## 4H-SiC (P63mc), Ga on Si's site next to Si on C's site, 4H polytype, charge 0, spin 1/2, on the hexagonal site of Si and the quasi-cubic site of C, about Cs symmetry, nucleus: Si with 3 Si at 2.15 to 2.16 Å and 1 Ga at 2.29 Å, part of the defect and with the most spin
r2SCAN on HSE06 geometries results
remark: the isotropic part lacks core polarization
²⁹Si a_iso: -58.0 MHz
²⁹Si anisotropic hyperfine parameter b (with A∥ = a + 2b): -53.8 MHz